Computed values

AgCuGeS3 (Cm); PBE; E_f -0.27 eV per atom
Al3SbAs2 (P3m1); PET-OMat-S+D3(BJ) (machine-learned potential); E_f -0.26 eV per atom
LaRh3B2 (P6/mmm); MACE-MPA-0 (machine-learned potential); E_f -0.69 eV per atom
ScAl2As3 (P-6m2); MACE-MPA-0 (machine-learned potential); E_f -0.55 eV per atom
Cd4S2SeTe (I-4m2); MACE-MPA-0 (machine-learned potential); E_f -0.42 eV per atom
WMoS2Te2 (P-6m2); r2SCAN+rVV10; E_f -0.56 eV per atom
AlBNSb (P3m1); PET-OMat-S (machine-learned potential) (remark: doubtful: it includes the strain energy of another functional's geometry); E_f 0.07 eV per atom
Zn3Hg3Se2Te4 (P3m1); PET-MAD-S 1.6 (machine-learned potential); E_f -0.41 eV per atom
PrCu5Fe4Ge4 (I4/mcm); PBE; E_f -0.16 eV per atom
Ag3Au3Sn2 (P-6m2); PBEsol; E_f -0.08 eV per atom
AuCu2 (Fd-3m); PET-OMat-S (machine-learned potential); E_f 0.01 eV per atom
ordered Cd0.2Zn0.8S (R3m); SevenNet-0 (machine-learned potential); E_f -0.76 eV per atom